Task: estimate the PBEsol+SOC result for CuMo$_{4}$Ti (F-43m, no. 216).
Answer: electronic DOS in a window of about ±0.2 eV centered on the Fermi energy 1.245 states/eV per atom

Task: estimate the DFT-PBEsol result for IrTa (Pnma, no. 62).
Answer: electronic DOS in a window of about ±0.2 eV centered on the Fermi energy 0.550 states/eV per atom, Hill-averaged shear modulus G$_{H}$ 97.40 GPa, Hill-averaged Young's modulus 260.2 GPa, Poisson's ratio from the Hill-averaged bulk and shear moduli 0.336, isotropic aggregate V$_{P}$ 4.495 km/s and polycrystalline transverse sound velocity 2.236 km/s

Q: What does r2SCAN-L give for Cr$_{2}$Ti$_{3}$C$_{2}$N$_{3}$ (R3m, no. 160)?
A: The electronic DOS in a window of about ±0.2 eV centered on the Fermi energy is 0.403 states/eV per atom, the spin polarisation in the vicinity of the Fermi level is 24.38 % and the maximum local spin moment is 2.502 Bohr magnetons.

Task: estimate the r2SCAN+rVV10 result for Ni$_{2}$PtPdGe$_{2}$ (P4mm, no. 99).
Answer: electronic DOS in a window of about ±0.2 eV centered on the Fermi energy 0.184 states/eV per atom

Q: What does DFT-r2SCAN give for Au$_{2}$GeTe$_{3}$ (Imm2, no. 44)?
A: The electronic DOS in a window of about ±0.2 eV centered on the Fermi energy is 0.212 states/eV per atom.

Q: What does DFT (LDA) give for TaWS2Se2 (R3m)?
A: The electronic DOS in a window of about ±0.2 eV centered on the Fermi energy is 0.444 states/eV per atom.

Experiment gives unstrained Ni (fcc, Fm-3m) an ordered moment of 0.6 μB (for Ni, 0 K, neutron diffraction).
Q: What does vdW-DF-cx give for fcc nickel (under uniaxial strain of -1.5% in the [111] direction)?
A: The electronic DOS in a window of about ±0.2 eV centered on the Fermi energy is 1.684 states/eV per atom, the mean magnitude of the group velocity on the Fermi surface is 2.827 10⁵ m/s, the spin polarisation in the vicinity of the Fermi level is -79.78 %, the maximum local spin moment is 0.611 Bohr magnetons, the strain-induced change in total energy is 2.425 meV per atom and the σ$_{uniaxial}$ (tensile > 0) is -4.629 GPa.

Q: What does DFT-r2SCAN give for Co$_{6}$VTa (Pmm2, no. 25) (remark: doubtful)?
A: The electronic DOS in a window of about ±0.2 eV centered on the Fermi energy is 0.750 states/eV per atom, the spin polarisation in the vicinity of the Fermi level is -40.44 %, the Hill-averaged shear modulus G$_{H}$ is 81.73 GPa, the Hill-averaged Young's modulus is 216.0 GPa, the maximum local spin moment is 1.496 Bohr magnetons and the Poisson's ratio from the Hill-averaged bulk and shear moduli is 0.322.

Task: estimate the WC result for CuNi (P3m1, no. 156) (P = 4 GPa).
Answer: electronic DOS in a window of about ±0.2 eV centered on the Fermi energy 1.127 states/eV per atom, mean magnitude of the group velocity on the Fermi surface 2.533 10⁵ m/s, spin polarisation in the vicinity of the Fermi level -59.22 % and maximum local spin moment 0.425 Bohr magnetons

Q: What does AM05 give for Ga$_{2}$CuIr$_{2}$FeTi$_{2}$ (P-4m2, no. 115) (-1% (001) biaxial strain)?
A: The electronic DOS in a window of about ±0.2 eV centered on the Fermi energy is 0.543 states/eV per atom, the spin polarisation in the vicinity of the Fermi level is 21.54 % and the maximum local spin moment is 0.454 Bohr magnetons.

Q: What does LDA (VWN) give for Al$_{2}$PtNi (P4/mmm, no. 123) (+4.5% [100]/[001] shear strain)?
A: The electronic DOS in a window of about ±0.2 eV centered on the Fermi energy is 0.413 states/eV per atom and the mean magnitude of the group velocity on the Fermi surface is 6.641 10⁵ m/s.

Task: estimate the SCAN result for IrMo$_{2}$O$_{6}$ (P-3m1, no. 164) (P = 2.5 GPa) (remark: not the ground state).
Answer: electronic DOS in a window of about ±0.2 eV centered on the Fermi energy 0.171 states/eV per atom, spin polarisation in the vicinity of the Fermi level -17.28 % and maximum local spin moment 1.769 Bohr magnetons

Task: estimate the mBEEF result for MoV$_{3}$Nb$_{2}$ (R-3m, no. 166) (remark: doubtful: the average over energy may be far from the value at the Fermi level itself, and can even change the other way).
Answer: electronic DOS in a window of about ±0.2 eV centered on the Fermi energy 0.790 states/eV per atom

Q: What does SCAN give for Co$_{2}$Au$_{2}$In$_{3}$Sb$_{3}$ (P3m1, no. 156)?
A: The electronic DOS in a window of about ±0.2 eV centered on the Fermi energy is 0.538 states/eV per atom.

Q: What does LDA+SOC give for Ni5LiP (P4/mmm) (+4.5% uniaxial strain along [110])?
A: The electronic DOS in a window of about ±0.2 eV centered on the Fermi energy is 1.170 states/eV per atom and the maximum local spin moment is 0.003 Bohr magnetons.

Task: estimate the DFT-r2SCAN result for AlSb (Cmcm) (remark: doubtful: it relaxed to a cell whose proportions differ from the given one's by over 8%).
Answer: electronic DOS in a window of about ±0.2 eV centered on the Fermi energy 0.378 states/eV per atom and mean magnitude of the group velocity on the Fermi surface 7.574 10⁵ m/s

Task: estimate the DFT-PBEsol result for PdCo$_{2}$Fe$_{5}$ (I-4m2, no. 119) (+1% (001) biaxial strain).
Answer: electronic DOS in a window of about ±0.2 eV centered on the Fermi energy 0.956 states/eV per atom, spin polarisation in the vicinity of the Fermi level -58.56 %, maximum local spin moment 2.666 Bohr magnetons, strain-induced change in total energy 0.867 meV per atom and average in-plane stress (tensile positive) 1.500 GPa

Task: estimate the WC result for AlIn$_{3}$N$_{3}$P (P3m1, no. 156).
Answer: electronic DOS in a window of about ±0.2 eV centered on the Fermi energy 0.099 states/eV per atom

Q: What does DFT-PBEsol give for In$_{2}$LiSc (P4/mmm, no. 123)?
A: The electronic DOS in a window of about ±0.2 eV centered on the Fermi energy is 0.401 states/eV per atom and the mean magnitude of the group velocity on the Fermi surface is 6.186 10⁵ m/s.

Task: estimate the HSEsol result for SnUS (P4/nmm, no. 129).
Answer: electronic DOS in a window of about ±0.2 eV centered on the Fermi energy 0.347 states/eV per atom, spin polarisation in the vicinity of the Fermi level 38.39 % and maximum local spin moment 2.021 Bohr magnetons

Q: What does DFT-r2SCAN give for B20 RhGe (P213)?
A: The electronic DOS in a window of about ±0.2 eV centered on the Fermi energy is 0.249 states/eV per atom and the energy difference ΔE with respect to the Pnma phase is 68.01 meV per atom.

Task: estimate the rev-vdW-DF2 result for PtMoSe$_{3}$Te (Cm, no. 8).
Answer: electronic DOS in a window of about ±0.2 eV centered on the Fermi energy 0.688 states/eV per atom

Task: estimate the HSEsol result for Ni$_{5}$Nb (C2/m, no. 12).
Answer: electronic DOS in a window of about ±0.2 eV centered on the Fermi energy 0.412 states/eV per atom

Task: estimate the DFT (LDA) result for Au$_{3}$Ag$_{3}$O$_{4}$ (R-3m, no. 166) (under uniaxial strain of +3.6% in the [0001] direction).
Answer: electronic DOS in a window of about ±0.2 eV centered on the Fermi energy 0.749 states/eV per atom